Q: What does r2SCAN+D3(BJ) give for defect chalcopyrite mercury gallium selenide?
A: The conduction-band effective mass is 0.14 m₀.

Task: estimate the WC result for zinc-blende aluminum phosphide (space group #216) (pressurized to 6 GPa).
Answer: conduction-band effective mass 0.30 m₀

Q: What does GGA-PBEsol give for GaN3Sc2 (space group #71)?
A: The conduction-band effective mass is 0.36 m₀.

Q: What does DFT-LDA give for CsAu (cesium auride) (space group #221) (+2.4% (110) biaxial strain) (remark: doubtful)?
A: The conduction-band effective mass is 0.22 m₀.

Task: estimate the DFT-LDA result for antifluorite sodium selenide (space group #225).
Answer: conduction-band effective mass 0.22 m₀

Task: estimate the optB88-vdW result for BaF2 (space group Fm-3m) (on the lattice of PbF2).
Answer: conduction-band effective mass 0.47 m₀

Task: estimate the PBE+D3(BJ) result for CsCaH3 (cesium calcium hydride) (space group #221).
Answer: conduction-band effective mass 0.45 m₀

Task: estimate the GGA-PBEsol result for rutile tin dioxide (pressurized to 12 GPa).
Answer: conduction-band effective mass 0.21 m₀
When SnO2 (P42/mnm) at ambient pressure is measured, the electron mass is 0.3 m_e (density-of-states).

Task: estimate the GGA-PBEsol result for CaSnN2 (space group R-3m) (remark: doubtful: the gap is so narrow that the bands may be inverted).
Answer: conduction-band effective mass 0.22 m₀

Task: estimate the GGA-PBE result for InN3Sc2 (space group #164).
Answer: conduction-band effective mass 0.52 m₀

Q: What does r²SCAN give for O4SiSn (space group #65)?
A: The conduction-band effective mass is 0.30 m₀.

Q: What does GFN1-xTB (tight binding) give for wurtzite boron phosphide (space group #186) (+1.6% (11-20) biaxial strain) (remark: doubtful)?
A: The conduction-band effective mass is 0.55 m₀.
As measured, unstrained BP (zincblende, F-43m) has an electron mass of 0.67 m_e (300 K).

Q: What does GGA-PBEsol give for marcasite-type ruthenium diarsenide (space group #58)?
A: The conduction-band effective mass is 0.70 m₀.

Task: estimate the GGA-PBE result for calcite CaCO3 (space group R-3c) (at 5 GPa).
Answer: conduction-band effective mass 1.91 m₀

Task: estimate the revPBE result for rock-salt barium telluride (space group #225) (+2% (001) biaxial strain) (remark: doubtful).
Answer: conduction-band effective mass 0.29 m₀

Task: estimate the GGA-PBEsol result for I4K3Li (space group #221).
Answer: conduction-band effective mass 0.37 m₀

Q: What does optB88-vdW give for CsHgF3 (space group Pm-3m) (on the lattice of CsCdF3)?
A: The conduction-band effective mass is 0.33 m₀.

Task: estimate the DFT-LDA result for InScN2 (space group R3m).
Answer: conduction-band effective mass 0.21 m₀

Task: estimate the GGA-PBE result for As2CaZn2 (space group #164).
Answer: conduction-band effective mass 0.19 m₀

Q: What does GGA-PBEsol give for rhombohedral perovskite potassium niobate (-1.5% (0001) biaxial strain)?
A: The conduction-band effective mass is 0.58 m₀.

Q: What does DFT-LDA give for zinc-blende cadmium sulphide (space group #216) (pressurized to 4 GPa)?
A: The conduction-band effective mass is 0.11 m₀.
In the lab, CdS (P63mc) at ambient pressure shows an electron mass of 0.2 m_e (0 K).

Q: What does DFT-LDA give for Li8OTe3 (space group #221)?
A: The conduction-band effective mass is 0.39 m₀.

Q: What does DFT-LDA give for delafossite cuprous aluminate (space group #166)?
A: The conduction-band effective mass is 0.72 m₀.

Q: What does GLLB-SC give for hexagonal potassium antimonide?
A: The conduction-band effective mass is 0.25 m₀.

Q: What does GGA-PBEsol give for AgBr2Na (space group #123)?
A: The conduction-band effective mass is 0.22 m₀.

Task: estimate the r2SCAN+D4 result for tetragonal AuBr3Cs perovskite.
Answer: conduction-band effective mass 0.12 m₀

Task: estimate the PBEsol+SOC result for AlBPSb (space group #156).
Answer: conduction-band effective mass 0.26 m₀

Task: estimate the r²SCAN result for AlInN2 (space group #160) (+0.8% (0001) biaxial strain).
Answer: conduction-band effective mass 0.16 m₀

Q: What does GGA-PBE give for wurtzite zinc oxide (-1% (0001) biaxial strain)?
A: The conduction-band effective mass is 0.13 m₀.
In experiments on unstrained ZnO (wurtzite, P63mc), the electron mass is 0.28 m_e (isotropic).

Q: What does SCAN give for K2PdBr4 (potassium tetrabromopalladate(II)) (space group #123) (+2% uniaxial deformation along [001])?
A: The conduction-band effective mass is 0.78 m₀.

Q: What does GGA-PBEsol give for rock-salt barium selenide (pressurized to 6 GPa)?
A: The conduction-band effective mass is 0.35 m₀.

Q: What does GGA-PBEsol give for BGaP2 (space group #156) (remark: doubtful: the gap is so narrow that the bands may be inverted)?
A: The conduction-band effective mass is 0.31 m₀.